First-principles data

* reaction Ti(CH3)Cl3(g) + 2 SiHCl3(g) + 4 H2(g) → TiSi2(s) + CH4(g) + 9 HCl(g): RPBE//rev-vdW-DF2 (remark: this method missed its lab check, putting depositions too far uphill) ΔE_elec of reaction 5.54 eV, reaction free energy at 200 °C with each gas at 1 bar 3.77 eV, reaction free energy at 300 °C with each gas at 1 bar 3.38 eV, reaction free energy at 400 °C with each gas at 1 bar 3.00 eV